{"formula": "Ca₁₁Al₁₄O₃₂", "sg": "No. 5", "xc": "r2SCAN", "single-crystal elastic constant C46 [GPa]": 2.1}
{"formula": "Fe2NiAuN", "sg": "P4/mmm", "xc": "r2SCAN", "E_f [eV per atom]": -0.10}
{"formula": "BaSbI", "sg": "No. 63", "xc": "r2SCAN+rVV10", "interband imaginary permittivity ε″ at 3 eV": 2.3, "interband imaginary permittivity ε″ at 5 eV": 4.6}
{"formula": "Na3GaS3", "sg": "P21/c", "xc": "r2SCAN shifted to the HSE06 gap", "long-wavelength refractive index": 1.98, "high-frequency dielectric constant": 3.92, "RI at 589 nm": 2.05, "long-wavelength Δn": 0.031, "birefringence (λ = 589 nm)": 0.036, "reciprocal dispersive power": 20}
{"formula": "Cs2C3HO3N3·2H2O", "sg": "Imm2", "xc": "r2SCAN", "rate of change of the band gap with pressure [meV/GPa]": -24.4, "computed bandgap volume deformation potential αV [eV]": 0.51, "computed change in the smallest direct energy gap per unit volumetric strain [eV]": -0.17, "bulk modulus under hydrostatic loading [GPa]": 21.0}
{"formula": "Ba2ZnAs2", "sg": "Ibam", "xc": "r2SCAN+rVV10", "Ba 5p orbital occupancy per atom": 6.0, "VBM-referenced center of mass of the occupied Ba 5p partial DOS [eV]": -13.36, "Zn 3d orbital occupancy per atom": 10, "VBM-referenced center of mass of the occupied Zn 3d partial DOS [eV]": -6.98, "As 4s orbital occupancy per atom": 1.8, "VBM-referenced center of mass of the occupied As 4s partial DOS [eV]": -9.80}
{"formula": "MgAuZn4", "sg": "F-43m", "xc": "r2SCAN", "interband imaginary permittivity ε″ at 3 eV": 15, "interband imaginary permittivity ε″ at 5 eV": 3.0}
{"formula": "Rb3K(O2)4", "sg": "I-42m", "xc": "r2SCAN", "volume [Å³/atom]": 20.6}
{"formula": "LaMgSi", "sg": "No. 139", "xc": "r2SCAN", "magnitude of CQ(Mg) [MHz]": 1.22, "frequency of the uppermost Mg NQR line [MHz]": 0.330, "principal EFG component Vzz at the Si site [×10²¹ V/m²]": 1.56, "EFG asymmetry (Si)": 0.00}
{"formula": "RhPdBi₆", "sg": "No. 12", "xc": "r2SCAN+rVV10", "Bi 6p orbital occupancy per atom": 3.1, "occupied Bi 6p band center relative to the Fermi level [eV]": -2.93}
{"formula": "AgCoPO4", "sg": "P-1", "xc": "r2SCAN+U", "hole effective mass at 14° from the normal to the ab plane [m_0]": 2.5, "hole effective mass mh* at 3° from [100] [m_0]": 3.8, "hole mass mh at 20° off the b-axis [m_0]": 15}
{"formula": "Hf₃AlN", "sg": "No. 63", "xc": "r2SCAN", "interband imaginary permittivity ε″ at 3 eV": 12, "interband imaginary permittivity ε″ at 5 eV": 7.4}